First-principles data

With r2SCAN, we obtain for a (100)-oriented surface of tetragonal Ga2Cu2Y (space group P4/nmm) (8.1 Å thick layer) a mean distance to the nearest neighbour of 2.531 Å, a distance between the film's outermost nuclei of 6.505 Å and a shortest distance between two atoms of 2.342 Å.